Calculated properties

amorphous Al2O3, interstitial Br, mean over sites by HSE06 hybrid DFT (remark: this method failed its lab check; a learned potential made the glass) => charge-state transition level (1+/0) referenced to the VBM 2.19 eV, charge-state transition level (1+/0) under the CBM 3.27 eV, charge-state transition level (0/1−) referenced to the VBM 1.48 eV, charge-state transition level (0/1−) under the CBM 3.99 eV, charge-state transition level (1+/1−) referenced to the VBM 1.83 eV, charge-state transition level (1+/1−) under the CBM 3.63 eV
zirconium-oxygen glass (33.3 at.% Zr and 66.7 at.% O), Co in an interstitial position, mean of the individual site values by r2SCAN meta-GGA (remark: the same calculation in HSE06 failed its lab check; a learned potential made the glass) => charge-state transition level (4+/3+) referenced to the VBM 0.35 eV, charge-state transition level (3+/2+) referenced to the VBM 0.94 eV, charge-state transition level (2+/1+) referenced to the VBM 2.35 eV, charge-state transition level (1+/0) referenced to the VBM 3.30 eV
indium-gallium-zinc-oxygen glass (14.3 at.% In, 14.3 at.% Ga, 14.3 at.% Zn and 57.1 at.% O), O monovacancy, mean of the individual site values by HSE06 hybrid DFT (remark: this method failed its lab check; a learned potential made the glass; only 4 of 12 sites gave a value) => charge-state transition level (2+/1+) referenced to the VBM 3.15 eV, charge-state transition level (2+/1+) under the CBM -0.41 eV, charge-state transition level (1+/0) referenced to the VBM 2.36 eV, charge-state transition level (1+/0) under the CBM 0.38 eV